First-principles data

Within PET-OMAD-S (machine-learned potential), RbCdBiCl6 (No. 149) is found to have a formation energy from the elements of -1.30 eV per atom.

A (110) slab of L21 NbCo2Ga (4.2-Å-thick slab) was studied in GGA-PBEsol, where its average nearest-neighbor distance ⟨dNN⟩ equals 2.363 Å, its distance between the top and bottom atomic planes of the slab equals 2.304 Å and its minimum atomic pair distance r_min equals 2.320 Å.

MnPdCo3Ni3 (No. 6) was studied in optB86b-vdW (remark: doubtful: it includes the strain energy of another functional's geometry), where its formation energy from the elements equals 0.08 eV per atom.

The point defect Ir_{Zn} in zincblende ZnS (No. 216) (1/16 substitution) was studied in MACE-MPA-0 (machine-learned potential), where its substitutional energy equals 3.50 eV.

A (110) slab of MoRuAl (No. 107) (6.2-Å-thick slab) was studied in LDA, where its work function φ equals 4.70 eV.

The point defect Ti_{Mo} in MgMo2Si2 (No. 127) (1/12 substitution) was studied in GGA-PBEsol, where its substitutional energy equals -0.58 eV.

A neutral Sn vacancy in SnSi3 (C2/m) (32-atom cell, Si-rich) was studied in r²SCAN, where its defect formation energy equals 1.53 eV.

Within vdW-DF2, a (10-10) slab of Hf2TlC (No. 194) (14.3-Å-thick slab) (remark: doubtful: it includes the strain energy of another functional's geometry) is found to have a surface energy per unit area of 1.83 J m-2.

TaW5Mo (No. 42) was studied in r²SCAN, where its formation energy from the elements equals -0.04 eV per atom.

TiMo6 (Fmmm) was studied in GGA-PBEsol, where its volume per atom equals 15.3 Å³ per atom.

Within HSE12s, a (010) slab of Ti2Ta4Nb (No. 2) (12.2-Å-thick slab) is found to have a computed band gap of 0.00 eV.

A neutral Mo-on-Ta antisite in TaNbMoP3 (Cm) (36-atom cell, from the pure elements) was studied in OFR2 (remark: doubtful: it includes the strain energy of another functional's geometry), where its defect formation energy equals 0.64 eV.

Within MACE-MPA-0 (machine-learned potential), a neutral Ti vacancy (site 1 of 2) in Ti6C5F (C2/m) (36-atom cell, from the pure elements) is found to have a defect formation energy of 6.01 eV.

The point defect Au_{Ge} in γ-Mg2GeO4 (1/8 substitution) was studied in B1WC, where its computed largest energy gap near the Fermi level equals 2.322 eV, its computed HOMO-LUMO gap equals 2.067 eV, its total magnetization of the cell equals 3 Bohr magnetons and its largest single-site spin moment (m_max) equals 1.076 Bohr magnetons. When Mg2GeO4 (spinel, Fd-3m) is measured, the optical gap is 5.1 eV (film, spectroscopic ellipsometry).

CaNiSb2 (P4/nmm) was studied in r²SCAN, where its formation energy from the elements equals -0.61 eV per atom.

Within GGA-PBEsol, a (110) slab of Y5Pd4In (No. 123) (9.9-Å-thick slab) (remark: doubtful) is found to have a N(E) within ~0.2 eV of EF of 0.712 states/eV per atom.

A (100) slab of AgCu6 (No. 71) (6.6-Å-thick slab) was studied in HSE, where its work function φ equals 4.16 eV.

The (001) surface of TiGaAl (I41/amd) (18.0 Å film) was studied in HSE, where its computed band gap equals 0.00 eV.

HgIn2S4 (Fd-3m) was studied in HSE, where its computed largest energy gap near the Fermi level equals 1.458 eV and its computed HOMO-LUMO gap equals 1.458 eV. Experiment gives it a band gap of 2.0 eV (spinel).

Within GGA-PBEsol, Ca substituting for Y in LaYPd6 (P4/mmm) (1 in 4) (remark: doubtful) is found to have a substitutional energy of 1.64 eV.

P substituting for Se (next to 2 Hg and 2 Zn) in HgZn2SSe2 (Imm2) (1 in 10) was studied in HSE (remark: doubtful: it includes the strain energy of another functional's geometry), where its substitutional energy equals 2.09 eV.

Within LDA (VWN), beta-MoGe2 (I4/mmm) is found to have a N(E) within ~0.4 eV of EF of 0.270 states/eV per atom.

Within HSE, a (110)-cut slab of Ca2Pd2In3 (about 8 Å thick, orientation given in the ordered crystal's axes, with lithium in place of the outermost calcium) is found to have a computed band gap of 0.00 eV.

SrPdZnGe2 (I-4m2) was studied in r²SCAN, where its lattice parameter a equals 4.315 Å and its c equals 10.61 Å.

The point defect Se_{O} in ZnO (1/24 substitution) was studied in MACE-MPA-0 (machine-learned potential), where its substitutional energy equals 2.86 eV.

Within r²SCAN, a (11-20) slab of GaAl3PSb3 (No. 160) (4.2-Å-thick slab) is found to have a valence band maximum below the vacuum level of 5.53 eV.

Within r²SCAN, the neutral point defect Va_{Zn} in Ba2Zn2AsSbF2 (No. 99) (vs. pure elements, 32 atoms/cell) (remark: doubtful) is found to have a defect formation energy of 1.29 eV.

Within v2-sregTM, LuNiAl2 (No. 63) is found to have a N(E) within ~0.2 eV of EF of 0.405 states/eV per atom.

Within r²SCAN+D3(BJ), the point defect Cd_{Ga} (site 2 of 2) in Ga2AlB2As5 (No. 160) (1/6 substitution) (remark: doubtful: it includes the strain energy of another functional's geometry) is found to have a substitutional energy of 1.51 eV.

Within LDA, the neutral point defect Si_{Pd} in Ba2Pd6SiP (No. 166) (vs. pure elements, 30 atoms/cell) (remark: doubtful: it includes the strain energy of another functional's geometry) is found to have a defect formation energy of 0.79 eV.

A (100) slab of Y2Pd2In (No. 127) (15.3-Å-thick slab) was studied in r²SCAN+SOC, where its surface energy per unit area equals 1.41 J m-2.

The point defect Ir_{Co} in Ca3ScCoO6 (No. 167) (1/4 substitution) was studied in BLYP (remark: doubtful: it includes the strain energy of another functional's geometry), where its substitutional energy equals 1.42 eV.